First-principles data

r2SCAN meta-GGA gives Ir2Pd2SbAs [P4mm, no. 99] a V/N of 17.0 A^3/atom. r2SCAN+D3(BJ) gives C7H5BrO2 [P21] a formation energy of -0.25 eV/atom. r2SCAN meta-GGA predicts that Nb11W [Immm] has a V/N of 17.8 A^3/atom. HSE06+D3 predicts that CO2 [Pbcn, no. 60] (at 6 GPa) has a longest O bond length in the first coordination shell of 1.159 angstrom and a ΔV/V of -27.97 %. r2SCAN+D3(BJ) gives Se [C222_1, no. 20] (-0.5% uniaxial strain along [100]) (remark: doubtful: it relaxed to a cell whose proportions differ from the given one's by over 8%) an elastic strain energy of 0.261 meV per atom and a σ (uniaxial, tension positive) of -0.211 GPa. DFT (PBEsol) predicts that CsVAs2O7 [C2] has a V/N of 18.7 A^3/atom. DFT-LDA predicts that Sr2CoNbO6 [Fm-3m, no. 225] has a V/N of 11.2 A^3/atom. DFT (PBEsol) predicts that Dy2BiO2 [I4/mmm] has a V/N of 19.8 A^3/atom.